1. Nb3WMo4 (space group P4/mmm, no. 123), V_{Mo}^{×} center (14-fold site), 32-atom cell: r²SCAN density of states within about 0.4 eV of the Fermi level 0.675 states/eV per atom
2. Ag5Cu4 (space group I4/mmm, no. 139), Ni_{Cu} center (8-fold site), 6.25% Ni: r²SCAN lattice constant a 2.861 Å, lattice constant c 32.27 Å, mean distance from the doped site to its 8 nearest neighbours 2.445 Å, change in volume per atom -0.212 %
3. (0 0 1) Mn5Ga6 surface (space group Immm, no. 71), 17.7 Å film: HSE density of states within about 0.2 eV of the Fermi level 0.315 states/eV per atom, spin polarisation near the Fermi level -31.12 %, largest spin moment on one atom 4.244 μB
4. Ag5Bi2O6 (space group P-31m, no. 162), Mn_{Ag} center (3-fold site), 1 in 15: HSE substitution energy -3.61 eV
5. cesium bismuth bromide (space group P-3m1, no. 164), S_{Br} center (next to 2 Bi), 1 in 18: HSE calculated widest gap near the Fermi level 2.301 eV, calculated gap between filled and empty levels 0.624 eV, net spin moment of the cell 1 μB, largest spin moment on one atom 0.241 μB; vs experimental value: Cs3Bi2Br9 (P-3m1): band gap 2.56 eV (undoped)
6. (1 0 0) ScNb2Si2 surface (space group P4/mbm, no. 127), 13.7 Å film: BEEF-vdW work function 4.09 eV
7. AuAlS2 (space group Ibam, no. 72): HSE06+D3 volume 21.9 Å³/atom
8. Mg2Pt4Pd2B, (101) film, about 9 Å thick ({111} on the underlying cubic axes), with Hg for the outermost Mg: BEEF-vdW calculated band gap 0.00 eV
9. ordered In0.375Ga0.5Al0.125N (space group R3m, no. 160), V_{In}^{×} center (site 3 of 3), 48-atom cell: r2SCAN+D4 net spin moment of the cell 3 μB, largest spin moment on one atom 0.626 μB
10. (11-20) Mg3Y2Au4 surface (space group P-3m1, no. 164), 9.5 Å film: MS0 (remark: doubtful: it includes the strain energy of another functional's geometry) surface energy 1.11 J/m2
11. (1 0 0) RbAgInCl6 surface (space group C2, no. 5), 13.8 Å film: r²SCAN electron affinity 6.47 eV
12. Co2Ni3Al3 (space group Amm2): GGA-PBEsol calculated band gap 0.00 eV
13. LiZrCoGe (space group F-43m, no. 216), V_{Co}^{×} center, 32-atom cell, from the pure elements: r2SCAN+rVV10 formation energy 2.10 eV
14. Sr3Nb4O12 (space group Im-3, no. 204), W_{Nb} center, 1 in 8: r2SCAN+SOC density of states within about 0.4 eV of the Fermi level 0.199 states/eV per atom
15. ordered Ga0.875Al0.125P (space group Cm, no. 8), Li_{i}^{×} center, 32-atom cell, from the pure elements: GGA-PBEsol formation energy 0.31 eV
16. (1 0 0) CaBiO2I surface (space group I4mm, no. 107), 6.0 Å film: MACE-MPA-0 (machine-learned potential) surface energy 0.70 J/m2
17. P2S7 (space group P-1), Sb substituting for S (site 3 of 7), 1 in 28: PBEsol+D3(BJ) net spin moment of the cell 1 μB, largest spin moment on one atom 0.292 μB
18. Ga8P3As5 (space group Cm), neutral Ga vacancy (site 6 of 8), 32-atom cell, from the pure elements: PBEsol+D3(BJ) (remark: doubtful: it includes the strain energy of another functional's geometry) formation energy 3.22 eV
19. FeZrF6 (space group Fm-3m, no. 225), V_{Zr}^{×} center, 32-atom cell, from the pure elements: GGA-PBEsol formation energy 10.39 eV
20. (0 1 0) ordered In0.5Ga0.5P surface (space group Cm, no. 8), 8.0 Å film: HISS calculated smallest direct gap 2.628 eV; vs experimental value: bulk In0.5Ga0.5P (alloy, F-43m): band gap 1.98 eV
21. VPtS4 (space group C2/m, no. 12), sheet, 2 layers: r2SCAN+rVV10 work function 6.20 eV
22. (1 0 0) Ti2Ga5 surface (space group P4/mbm, no. 127), 4.5 Å film: PBEsol+D3(BJ)+SOC calculated band gap 0.00 eV
23. HfZrCS (space group P-6m2, no. 187), F_{C} center, 1 in 8: HSE substitution energy 0.49 eV
24. strontium peroxide (space group Pnma, no. 62): DD-RSH-CAM median energy of the optical transitions 14.37 eV